Crystal & Method & Remark & Result \\
\hline
Sm$_{2}$O$_{2}$S(01$\bar{1}$1) on top of SrTiO$_{3}$(100) & r2SCAN+rVV10 & - & work of separation 1.65 J/m^2; shortest interatomic distance across the interface 1.96 Å; potential step due to the interface dipole -0.546 eV \\
P21/m HfTe3(001) on F-43m AlAs(100), fit 2 & r2SCAN+rVV10 & this method failed a lab check: work of separation & work of separation 0.505 J/m^2 \\
TiN(001)/Ta$_{2}$O$_{5}$(110) & r2SCAN+rVV10 & this method failed a lab check: a work of adhesion's change between two substrates & work of separation 1.28 J/m^2; W$_{adh}$ (upper limit 2 × metal surface energy) 1.28 J/m^2; contact angle 106 ° \\
TiB(001) on top of Y$_{2}$BiO$_{2}$(001) & r2SCAN+rVV10 & - & work of separation 2.35 J/m^2; shortest interatomic distance across the interface 2.39 Å; ΔΦ (film relative to the substrate) -1.21 eV \\
LaRh(010) on top of SrTiO$_{3}$(100) & r2SCAN+rVV10 & this method failed a lab check: work of separation & work of separation 2.77 J/m^2 \\
AlInAs$_{2}$(001) [zincblende (100)] on top of NiO(100) & r2SCAN+rVV10 & - & work of separation 1.00 J/m^2; shortest interatomic distance across the interface 2.22 Å; potential step due to the interface dipole 0.342 eV \\
P-3m1 Ge2Sb2Te5(0001) on F-43m CdS(111)A & r2SCAN+rVV10 & - & work of separation 0.378 J/m^2; shortest interatomic distance across the interface 3.18 Å; potential step due to the interface dipole -0.445 eV \\
Pm-3m LaZn(110) on Pnma Sr3SiO(100) & r2SCAN+rVV10 & this method failed a lab check: work of separation & work of separation 1.02 J/m^2 \\
SrCaGe(001) on top of rhombohedral Al$_{2}$O$_{3}$(0001) & r2SCAN+rVV10 & - & work of separation 2.03 J/m^2; shortest interatomic distance across the interface 2.35 Å; potential step due to the interface dipole 1.25 eV \\
MgO$_{2}$H$_{2}$(0001) on top of InP(111)B & r2SCAN+rVV10 & - & work of separation 0.634 J/m^2; shortest interatomic distance across the interface 2.21 Å; potential step due to the interface dipole -3.10 eV \\
Cu(110) on top of Fe(110) & r2SCAN+rVV10 & - & work of separation 3.71 J/m^2; shortest interatomic distance across the interface 2.36 Å; ΔΦ (film relative to the substrate) -0.483 eV \\
hexagonal CdS(10$\bar{1}$0) on top of LaCuOS(001) & r2SCAN+rVV10 & - & work of separation 0.927 J/m^2; shortest interatomic distance across the interface 2.45 Å; potential step due to the interface dipole 0.364 eV \\